DFT results

| Formula | Case | Method | Remark | Result |
|---|---|---|---|---|
| amorphous InGaZnO4 (cooled at 3 K/ps) | O atom (bonded to 3 In and 1 Zn at 1.98 to 2.19 Å), defect-free, quenched sample 7 | r²SCAN | such values missed their lab check; a learned potential made the glass | NQCC C_Q for ¹⁷O 1.23 MHz; η (EFG) 0.21 |
| a-In–Ga–Zn–O with cation ratio In:Ga:Zn = 1:1:2 | O atom (bonded to 2 In and 1 Zn; to 2 In and 2 Zn without the defect; 3.64 Å from the defect) at an O vacancy (charge +2; the missing O was bonded to 2 Ga and 1 Zn; nearest metals Ga at 1.7 Å, Zn at 1.9 Å, Ga at 1.9 Å, Zn at 3.3 Å and In at 3.3 Å) | LAK on r2SCAN geometries | such values missed their lab check; a learned potential made the glass; the structure isn't a minimum in HSE06; includes a lasting rearrangement of the glass | NQCC C_Q for ¹⁷O 3.46 MHz |
| amorphous indium zinc oxide with an atomic In:Zn ratio of 1:2 | O atom (bonded to 1 In and 3 Zn; 3.15 Å from the defect) at interstitial H (charge -1; as H on metal; nearest metals Zn at 1.6 Å, In at 1.9 Å, Zn at 2.7 Å, Zn at 2.8 Å and Zn at 2.8 Å) | LAK on r2SCAN geometries | such values missed their lab check; a learned potential made the glass; the structure isn't a minimum in HSE06; usually not the lowest form at this charge | NQCC C_Q for ¹⁷O 3.11 MHz |
| a-In–Ga–Zn–O with cation ratio In:Ga:Zn = 2:1:2 | O atom (bonded to 2 In and 1 Ga; 3.29 Å from the defect) at an O vacancy holding one H (charge -1; as H on metal; the missing O was bonded to 2 In, 1 Ga and 1 Zn; nearest metals Zn at 1.9 Å, In at 2.0 Å, In at 2.5 Å, Ga at 2.6 Å and Zn at 3.2 Å) | r²SCAN | such values missed their lab check; a learned potential made the glass; metals trap two of the electrons, and in HSE06 such forms are almost never as stable as charge +1 | NQCC C_Q for ¹⁷O 4.31 MHz; η (EFG) 0.20 |
| a-In–Ga–Zn–O with cation ratio In:Ga:Zn = 3:2:1 | O atom (bonded to 2 In and 1 Ga; 3.96 Å from the defect) at interstitial H (charge -1; as H on metal; nearest metals In at 1.7 Å, Zn at 2.8 Å, In at 3.1 Å, Ga at 3.2 Å and Ga at 3.2 Å) | HSE06 on r2SCAN geometries | such values missed their lab check; a learned potential made the glass; usually not the lowest form at this charge | NQCC C_Q for ¹⁷O 4.32 MHz |
| amorphous In-Ga oxide (In:Ga = 1:1) | O atom (bonded to 2 In and 1 Ga; 2.35 Å from the defect) at interstitial H (charge +1; as a hydroxyl; nearest metals Ga at 2.5 Å, Ga at 2.6 Å, In at 2.7 Å, In at 3.0 Å and In at 3.0 Å) | HSE06 on r2SCAN geometries | such values missed their lab check; a learned potential made the glass | NQCC C_Q for ¹⁷O 3.54 MHz |